First-principles data

At the r2SCAN+SOC level, orthorhombic Pd5Ni (Cmmm) shows a magnetocrystalline anisotropy K of 0.095 MJ/m³, an anisotropy energy E_ani of 0.051 meV per magnetic atom, an anisotropy field of 0.60 T, a magnetic hardness parameter κ of 0.87, a theoretical maximum energy product of 31 kJ/m³ and a spin-only saturation magnetization μ₀M_s of 0.40 T.
According to r2SCAN+U, RbVF4·2H2O (C2/c) has an average QTAIM atomic volume of Rb of 26.3 Å³, an average QTAIM atomic volume of V of 7.9 Å³, an average QTAIM atomic volume of O of 17.4 Å³, an average QTAIM atomic volume of H of 1.5 Å³ and an average QTAIM atomic volume of F of 16.2 Å³.
According to r2SCAN meta-GGA, orthorhombic Rh5Ti6Ge (Immm) has a mean atomic volume of 14.8 Å³/atom.
According to r2SCAN+rVV10, trigonal La4P2Br3 (P-3m1) has an E_f of -1.97 eV atom⁻¹.
At the r2SCAN meta-GGA level, orthorhombic NiScSi (Pnma) shows an electric field gradient (EFG) V_zz at scandium nuclei of -0.82 ×10²¹ V/m², a η of the EFG at Sc of 0.54, an unsigned quadrupole coupling constant (QCC) of Sc of 4.38 MHz, a maximum scandium nuclear quadrupole resonance (NQR) frequency of 0.910 MHz, an electric field gradient (EFG) V_zz at nickel nuclei of 2.33 ×10²¹ V/m² and a η of the EFG at Ni of 0.81.
According to r2SCAN meta-GGA, the Mössbauer signal from 197Au nuclei in cubic Au2Na6O (Fm-3m) has a Mössbauer quadrupole splitting of gold of 0.00 mm/s.
At the r2SCAN+rVV10 level, La6SnP4 (Cmcm) (remark: metallic, and in good metals electrons carry most of the heat) shows a K/G of 1.97, a v_l of 4.47 km s⁻¹, a shear wave velocity of 2.46 km s⁻¹, a mean sound velocity v_m of 2.74 km s⁻¹, a Debye temperature T_D of 263 K and a minimum lattice thermal conductivity of 0.54 W m-1 K-1.
At the r2SCAN meta-GGA level, tetragonal SnLa5Ge2 (I4/mcm) shows an unsigned on-site spin magnetic moment (La, w/ SOC) of 0.20 Bohr magnetons and a total spin moment M_spin with spin–orbit coupling (SOC) of 2.77 μB per formula unit.
At the r2SCAN meta-GGA level, orthorhombic Rh4Sc3P4 (Immm) shows an average QTAIM atomic volume of Sc of 10.3 Å³, an average QTAIM atomic volume of Rh of 16.4 Å³ and an average QTAIM atomic volume of P of 16.9 Å³.
At the r2SCAN meta-GGA level, tetragonal Zn2Au3Mn (P4/mmm) shows an average QTAIM atomic volume of Mn of 11.2 Å³, an average QTAIM atomic volume of Au of 20.5 Å³ and an average QTAIM atomic volume of Zn of 11.4 Å³.
At the r2SCAN meta-GGA level, HfZr2Pt (Imm2) shows a total DOS at the Fermi energy calculated with SOC of 1.02 per eV per atom and an E_coh (SOC) of 6.10 eV atom⁻¹.
At the r2SCAN meta-GGA level, CaCr2O4 (Cmcm) shows an average chromium spin moment with its induced spin polarisation included of 2.94 Bohr magnetons.
According to r2SCAN meta-GGA, rhombohedral MgZrO3 (magnesium zirconate) (R-3) has a number of electrons in occupied 4d states per Zr atom of 1.8, a DOS-weighted average of E − E_VBM over occupied Zr 4d states of -2.55 eV, a number of electrons in occupied 2p states per O atom of 5.1 and a DOS-weighted average of E − E_VBM over occupied O 2p states of -1.57 eV.
According to r2SCAN+rVV10, triclinic HgAsP (P-1) has an electric field gradient (EFG) V_zz at arsenic nuclei of -7.90 ×10²¹ V/m², a η of the EFG at As of 0.89, an unsigned quadrupole coupling constant (QCC) of As of 59.4 MHz, a maximum arsenic nuclear quadrupole resonance (NQR) frequency of 33.4 MHz, an electric field gradient (EFG) V_zz at phosphorus nuclei of -4.68 ×10²¹ V/m² and a η of the EFG at P of 0.32.
According to r2SCAN meta-GGA, orthorhombic In2Ba3TeO9 (Immm) has a number of electrons in occupied 5s states per Te atom of 0.7, a DOS-weighted average of E − E_VBM over occupied Te 5s states of -9.80 eV, a number of electrons in occupied 5p states per Te atom of 1.2, a DOS-weighted average of E − E_VBM over occupied Te 5p states of -5.81 eV, a number of electrons in occupied 2p states per O atom of 5.1 and a DOS-weighted average of E − E_VBM over occupied O 2p states of -2.16 eV.
At the r2SCAN meta-GGA level, tetragonal Ni2ZrSi2 (I4/mmm) shows an unsigned quadrupole coupling constant (QCC) of Ni of 1.72 MHz, a maximum nickel nuclear quadrupole resonance (NQR) frequency of 0.860 MHz, an electric field gradient (EFG) V_zz at silicon nuclei of 1.18 ×10²¹ V/m² and a η of the EFG at Si of 0.00.
According to r2SCAN+U+rVV10, tetragonal CuK3Cl5 (I422) has a net spin moment of 0.11 μB/atom.
At the r2SCAN+rVV10 level, C22H19NOSe (P1) shows a m_e* of 11.00 m_e.
According to r2SCAN meta-GGA, monoclinic AlNa3S3 (P21/c) has a band gap pressure coefficient of 147 meV/GPa, a computed derivative of the band gap with respect to ln V of -4.26 eV, a computed direct band gap deformation potential ∂E_g,dir/∂ln V of -4.73 eV and an incompressibility K of 28.9 GPa.
According to r2SCAN+rVV10, rhombohedral AuSr2P (R-3m) has a density of states effective mass for electrons of 0.62 m_e, a N_c at 300 K of 1.2e+19 cm⁻³, an E_CB2 − E_CB1 of 1.26 eV, a hole effective mass m_h* of 3.5 m_e, a hole density-of-states effective mass of 6.7 m_e and a 300 K effective density of valence-band states N_V of 4.4e+20 cm⁻³.
According to r2SCAN meta-GGA, tetragonal NiHo4B14 (P4/mnc) has a stiffness matrix element C11 of 467 GPa, a stiffness matrix element C12 of 87.5 GPa, a stiffness matrix element C13 of 59.2 GPa, a stiffness matrix element C33 of 402 GPa, a stiffness matrix element C44 of 146 GPa and a stiffness matrix element C66 of 163 GPa.
At the r2SCAN meta-GGA level, tetragonal PtPd3La2Si4 (P-4m2) shows a real part ε_1 of the complex permittivity for 633 nm light of -2.5 and an optical dielectric constant (imaginary part, 633 nm) of 12.
According to r2SCAN meta-GGA, tetragonal NpBaCs2F8 (I-4m2) has an on-site magnetic moment m_Np of 2.66 Bohr magnetons.
At the r2SCAN+rVV10 level, monoclinic Sn2MgTe4 (C2/m) shows a computed minimum vertical gap between the valence and conduction bands of 0.42 eV and a computed fundamental gap including spin–orbit effects of 0.00 eV.